## Y3MoO6 (R-3)
GGA-PBEsol results
E_form: -3.08 eV per atom